DFT results

With DFT-PBEsol, we obtain for Zn at the coincidence interface of Cu(111) with β-Si3N4(0001) (one solute atom per 0.50 nm², matched at 9:1 surface cells, rotated by 0°, Si3N4 strained by -0.3% and -0.3%) (remark: not checked against measurements; an idealized interface, with no sites tried inside the Si3N4) a segregation energy at the most stable site, relative to a substitutional site in bulk Cu (negative = favorable segregation) of -0.12 eV.
Calculations on Al segregated to the coincidence interface between Cu(001) and TiN(001) (1 solute per 0.83 nm², 13:9 surface unit cell match, twist angle 33.7°, TiN strain 1.5% and 1.5%) with DFT (r2SCAN) (remark: not checked against measurements; an idealized interface, with no sites tried inside the TiN) yield a segregation energy at the most stable site, relative to a substitutional site in bulk Cu (negative = favorable segregation) of -0.21 eV.
With DFT (r2SCAN), we obtain for Ti at the Σ5 (310)[001] symmetric tilt grain boundary in fcc Cu (substituting for Cu 3.3 Å from the boundary plane, one solute atom per 0.81 nm²) (remark: this method missed its lab check) a solute segregation energy, referenced to a substitutional site in bulk Cu (negative values favour segregation) of -0.03 eV.
With DFT (r2SCAN), we obtain for interfacial Cl in the Cu(111)/N-TaN(0001) coincidence interface (N-terminated TaN, WC structure type) (substitutional solute on the Cu sublattice at 1.4 Å from the interfacial plane, 0.66 nm² per solute, 4:3 supercell matching, rotation 30°, in-plane strain in TaN of -0.6% and -0.6%) (remark: not checked against measurements; an idealized interface, with no sites tried inside the TaN) a solute segregation energy, referenced to a substitutional site in bulk Cu (negative values favour segregation) of -0.24 eV.
Calculations on the Zn atom at the Cu/Ta<sub>2</sub>N coincidence interface with Cu(111) parallel to Ta-terminated trigonal Ta<sub>2</sub>N(0001) (1 solute per 0.72 nm², 13:9 surface unit cell match, twist angle 13.9°, Ta<sub>2</sub>N strain -1.2% and -1.2%) with DFT-PBEsol (remark: not checked against measurements; an idealized interface, with no sites tried inside the Ta2N) yield a segregation energy at the most stable site, relative to a substitutional site in bulk Cu (negative = favorable segregation) of -0.05 eV.
Calculations on P at the Cu(111)/3C-SiC(111) coincidence interface with Si-terminated SiC (on the most open Cu position, 1 solute per 0.72 nm², 13:9 surface-cell ratio, 13.9° in-plane rotation, SiC under -1.4% and -1.4% strain) with DFT (r2SCAN) (remark: not checked against measurements; an idealized interface, with no sites tried inside the SiC) yield a solute segregation energy, referenced to a substitutional site in bulk Cu (negative values favour segregation) of -0.13 eV.
Calculations on magnesium at the coincidence-lattice interface between the (111) face of Cu and the (0001) face of Ru (substituting on the most open Cu site, one solute atom per 0.72 nm², matched at 13:12 surface cells, rotated by 16.1°, Ru strained by -2.7% and -2.7%) with DFT (r2SCAN) (remark: not checked against measurements; an idealized interface, with no sites tried inside the Ru) yield a solute segregation energy, referenced to a substitutional site in bulk Cu (negative values favour segregation) of -0.18 eV.
With DFT (r2SCAN), we obtain for Al at the coincidence interface of Cu(111) with Al-terminated wurtzite AlN(0001) (substituting on the most compressed Cu site, one solute atom per 0.72 nm², matched at 13:9 surface cells, rotated by 13.9°, AlN strained by -2.2% and -2.2%) (remark: not checked against measurements; an idealized interface, with no sites tried inside the AlN) a solute segregation energy, referenced to a substitutional site in bulk Cu (negative values favour segregation) of 0.11 eV.
Calculations on Al at the coincidence interface of Cu(111) with two sheets of graphene (substituting on the most compressed Cu site, one solute atom per 0.66 nm², matched at 12:13 surface cells, rotated by 16.1°, graphene strained by -1.5% and -1.5%) with r2SCAN+rVV10 (remark: not checked against measurements; an idealized interface, with no sites tried inside the graphene) yield a solute segregation energy, referenced to a substitutional site in bulk Cu (negative values favour segregation) of 0.09 eV.
Calculations on the Cu(111)/bcc Ta(110) CSL heterointerface containing Co (substituting on the most compressed Cu site, one solute atom per 0.78 nm², matched at 14:10 surface cells, rotated by 10.2°, Ta strained by 3.1% and -2.7%) with DFT (r2SCAN) (remark: not checked against measurements; an idealized interface, with no sites tried inside the Ta) yield a solute segregation energy, referenced to a substitutional site in bulk Cu (negative values favour segregation) of 0.01 eV.
With DFT-PBEsol, we obtain for Bi segregant at the O-terminated Cu(111)/α-Al<sub>2</sub>O<sub>3</sub>(0001) coincidence interface (1 solute per 0.72 nm², 13:4 surface unit cell match, twist angle 13.9°, Al<sub>2</sub>O<sub>3</sub> strain -4.2% and -4.2%) (remark: not checked against measurements; an idealized interface, with no sites tried inside the Al2O3) a segregation energy at the most stable site, relative to a substitutional site in bulk Cu (negative = favorable segregation) of -1.59 eV.